Simulation summary

r2SCAN+rVV10 run on Pm-3m SrTiO3(100) on F-43m LiZnP(110), fit 2 finished: separation work = 1.09 J m⁻², shortest interatomic distance across the interface = 1.98 Å, interface dipole potential = -0.0947 eV
r2SCAN+rVV10 run on cubic tantalum nitride (100) on top of rhombohedral aluminum fluoride (01-12) (remark: this method failed a lab check: work of separation) finished: separation work = 0.832 J m⁻²
r2SCAN+rVV10 run on orthorhombic strontium pyrotantalate (010) on top of tetragonal InGaAs2(100) [zincblende (110)] finished: separation work = 0.759 J m⁻², shortest interatomic distance across the interface = 2.35 Å, interface dipole potential = -1.32 eV
r2SCAN+rVV10 run on orthorhombic YGe(010) on top of orthorhombic zinc orthostannate (010) [spinel (110)] (remark: this method failed a lab check: work of separation) finished: separation work = 3.42 J m⁻²
r2SCAN+rVV10 run on hexagonal titanium(0001) on top of monoclinic CaGa4O7(110), lattice match 2 (remark: this method failed a lab check: work of separation) finished: separation work = 3.14 J m⁻²
r2SCAN+rVV10 run on fcc gold(111) on top of orthorhombic Rb2Se3(110) (remark: this method failed a lab check: work of separation) finished: separation work = 0.635 J m⁻²
r2SCAN+rVV10 run on cubic lanthanum monoselenide (100) on top of cubic hafnium oxide (111) (remark: this method failed a lab check: work of separation) finished: separation work = 0.675 J m⁻²
r2SCAN+rVV10 run on cubic lead telluride (110) on top of perovskite gadolinium scandate (001) finished: separation work = 0.674 J m⁻², shortest interatomic distance across the interface = 2.33 Å, interface dipole potential = 0.643 eV